crystal & space group & system & theory & remark & result & experimental value \\
\hline
KCdGe & P21/c & (011) surface & r2SCAN & - & electron work function 1.89 eV & - \\
cubic La3SnN & Pm-3m & - & r2SCAN & - & minimum site-exchange energy of two unlike atoms 4.51 eV & - \\
rhombohedral CeCr(BO3)2 & R-3 & - & r2SCAN+U (on a learned potential's structures, which DFT didn't relax again where its forces were small, with any size correction from that potential's own relaxations) & - & E_m (Cu_i, lowest-barrier path) 0.117 eV & - \\
orthorhombic YCu2Sb2(170) surface & Cmcm & - & r2SCAN & - & surface energy 0.81 J m-2 & - \\
ErPtIn & P-62m & - & r2SCAN & - & minimum site-exchange energy of two unlike atoms 1.64 eV & - \\
orthorhombic CoHPO3·H2O & Pca2_1 & - & r2SCAN+rVV10 & - & interlayer sliding barrier 36.23 meV Å⁻²; interlayer sliding barrier (at the harder gap if there are two) 36.23 meV Å⁻² & - \\
monoclinic RbCu3S2 & C2/m & - & DD-r2SCANH with spin-orbit coupling & - & calculated energy gap 1.73 eV & - \\
orthorhombic GdCrO3 & Pnma & - & r2SCAN & - & density 7.67 g/cc; energy above the convex hull of competing phases -76 meV atom⁻¹; E_coh 6.36 eV per atom & density 7.662 g/cm³ (perovskite, from unit-cell volume) \\
orthorhombic Nb14S5 & Pnma & - & r2SCAN+rVV10 & - & bulk elastic modulus 201 GPa & - \\
γ′-TaCo3(111) surface & - & - & r2SCAN & - & H2O adsorption energy (r2SCAN) -0.86 eV; NH3 adsorption energy (r2SCAN) -1.25 eV; E_ads(H2O) − E_ads(NH3) (r2SCAN) 0.385 eV & - \\
orthorhombic In4Se3 & Pnnm & neutral vacancy on the In sublattice & r2SCAN+rVV10 & - & ΔM_tot per vacancy 0.00 Bohr magnetons & - \\
rhombohedral TlSbF6 & R-3m & - & r2SCAN+U & - & heat of formation -2.48 eV per atom & - \\
Cu3TaTeS3 & R3m & (10-11) surface & r2SCAN & - & χ (semilocal DFT) 2.80 eV; E_vac − E_VBM (semilocal DFT) 4.60 eV & - \\
trigonal Mg4Mo2O9(0001) surface & P-3c1 & - & r2SCAN & - & ionization potential (IP) 3.80 eV & - \\
monoclinic Ca3Co2V3O12 & C2/c & - & r2SCAN+U & the magnetic order is undecided & magnetic moment 0.17 μB/atom & - \\
Zn(NO3)2·2H2O & P21/c & - & DD-r2SCANH with spin-orbit coupling & - & calculated energy gap 8.18 eV & - \\